compound	symmetry	case	functional	remark	result
C	Fd-3m	Sn on C's site, neutral, 1e20 defects/cm³	PBEsol (partly with r²SCAN force constants) + T-matrix and Boltzmann transport	the same calculation in r2SCAN missed its lab check; from a small supercell, whose images affect the defect strongly	LTC at 300 K with the defect modelled solely by its mass difference ΔM 528 W/m-K; κ$_L$ (300 K, defect IFC perturbation only) 911 W/m-K
3C-SiC	F-43m	Ni on C's site, neutral, 1e20 defects/cm³	PBEsol (partly with r²SCAN force constants) + T-matrix and Boltzmann transport	the same calculation in r2SCAN missed its lab check; may not be converged in the phonon mesh; from a small supercell, whose images affect the defect strongly; the force constants are rough	lattice thermal conductivity (T = 300 K, boundary mean free path Λ$_b$ = 20 nm) 25.4 W/m-K; lattice thermal conductivity (T = 300 K, boundary mean free path Λ$_b$ = 100 nm) 47.0 W/m-K; lattice thermal conductivity (T = 300 K, boundary mean free path Λ$_b$ = 1000 nm) 63.8 W/m-K
wurtzite GaN	P63mc	La on Ga's site, neutral, 1e20 defects/cm³, averaged over directions	r²SCAN + T-matrix and Boltzmann transport	this method missed its lab check	lattice thermal conductivity (T = 300 K, boundary mean free path Λ$_b$ = 20 nm) 16.3 W/m-K; lattice thermal conductivity (T = 300 K, boundary mean free path Λ$_b$ = 100 nm) 34.6 W/m-K; lattice thermal conductivity (T = 300 K, boundary mean free path Λ$_b$ = 1000 nm) 57.0 W/m-K
indium gallium zinc oxide	R3m	As on the Zn site (As$_{\mathrm{Zn}}$), ordered cell, q = +3, no phonon-electron scattering, n$_{def}$ = 1e20 cm⁻³, isotropic average	HSE06 (partly with r²SCAN force constants) + T-matrix and Boltzmann transport	the same calculation in r2SCAN missed its lab check on dopants that give free carriers; the defect's scattering is probably a little low; the real, disordered material conducts heat much less well	lattice thermal conductivity (T = 300 K, boundary mean free path Λ$_b$ = 20 nm) 4.49 W/m-K; lattice thermal conductivity (T = 300 K, boundary mean free path Λ$_b$ = 100 nm) 7.06 W/m-K; lattice thermal conductivity (T = 300 K, boundary mean free path Λ$_b$ = 1000 nm) 11.4 W/m-K
diamond cubic silicon	-	interstitial vanadium atom, charge state +2, 3 unpaired electrons, free-carrier scattering neglected, defect concentration 1 × 10²⁰ cm⁻³	HSE06 (partly with r²SCAN force constants) + T-matrix and Boltzmann transport	the same calculation in r2SCAN missed its lab check on dopants that give free carriers; leaves out scattering by the defect's spin or reorientation	lattice thermal conductivity (T = 300 K, boundary mean free path Λ$_b$ = 20 nm) 13.6 W/m-K; lattice thermal conductivity (T = 300 K, boundary mean free path Λ$_b$ = 100 nm) 27.6 W/m-K; lattice thermal conductivity (T = 300 K, boundary mean free path Λ$_b$ = 1000 nm) 49.0 W/m-K
α-aluminum oxide	-	Mg on the Al site (Mg$_{\mathrm{Al}}$), direction-averaged, q = -1, n$_{def}$ = 1e20 cm⁻³, carrier-phonon scattering not included	r²SCAN + T-matrix and Boltzmann transport	this method missed its lab check on dopants that give free carriers; the defect's scattering is probably a little low	κ$_L$ (300 K, defect IFC perturbation only) 37.9 W/m-K
wurtzite aluminum nitride	P6$_3$mc	B on the N site (B$_{\mathrm{N}}$), direction-averaged, q = -2, n$_{def}$ = 1e20 cm⁻³, carrier-phonon scattering not included	HSE06 (partly with r²SCAN force constants) + T-matrix and Boltzmann transport	the same calculation in r2SCAN missed its lab check on dopants that give free carriers; the change in the bonds probably reaches beyond the atoms calculated	LTC at 300 K with the defect modelled solely by its mass difference ΔM 338 W/m-K
corundum-type gallium(III) oxide	-	Na on the Ga site (Na$_{\mathrm{Ga}}$), N$_{defect}$ = 1e20 cm^-3, charge state -2, free-carrier scattering omitted	HSE06 (partly with r²SCAN force constants) + T-matrix and Boltzmann transport	the same calculation in r2SCAN missed its lab check on dopants that give free carriers; the defect's scattering is probably a little low	lattice thermal conductivity perpendicular to the c axis at 300 K 13.2 W/m-K; phonon thermal conductivity parallel to the c-axis at T = 300 K 14.6 W/m-K